Simulation summary

Crystal, System, Functional, Result
gaseous RuH2(PF3)4, name: dihydridotetrakis(trifluorophosphine)ruthenium, ωB97X-D3(BJ), Hirshfeld atomic charge of Ru -0.03 e; Hirshfeld charge q(H) per atom -0.07 e; least positive Hirshfeld charge on one trifluorophosphine ligand 0.03 e; most positive Hirshfeld charge on one trifluorophosphine ligand 0.06 e
gaseous RuCpCl, name: chloro(cyclopentadienyl)ruthenium, ωB97X-D3(BJ), Hirshfeld atomic charge of Ru 0.36 e; Hirshfeld charge on the Cp ligand -0.04 e; Hirshfeld atomic charge of Cl -0.32 e
gaseous RuCl3Br⁺, "doublet, cation of: bromotrichlororuthenium", ωB97X-D3(BJ), Hirshfeld atomic charge of Ru 0.62 e; Hirshfeld charge q(Cl) per atom 0.07 e; Hirshfeld atomic charge of Br 0.16 e; Hirshfeld spin density on Ru 0.59; unpaired spin population on each chlorine from Hirshfeld analysis 0.09; Hirshfeld spin density on Br 0.13
gaseous RuF3⁻, "quintet, anion of: ruthenium trifluoride", ωB97X-D3(BJ), Hirshfeld atomic charge of Ru 0.38 e; Hirshfeld charge q(F) per atom -0.46 e; Hirshfeld spin density on Ru 3.44; unpaired spin population on each fluorine from Hirshfeld analysis 0.19